compound  system  method  isotropic HFCC for ¹³C [MHz]  dipolar part of the ¹³C hyperfine interaction, (A∥ − A_iso)/2 [MHz]  atomic spin population (Voronoi partitioning) [electrons]  PAW-sphere p spin population of the atom [electrons]
4H-silicon carbide  pair made of a C-on-Si antisite and Sc on the Si site, 4H polytype, charge 0, spin 1/2, on the hexagonal site of Si and the quasi-cubic site of Si, about Cs symmetry, nucleus: C with 3 C at 1.41 to 1.55 Å, part of the defect, 2.74 Å from the atom with the most spin  HSE06  8.36  -2.08  -0.012  -0.016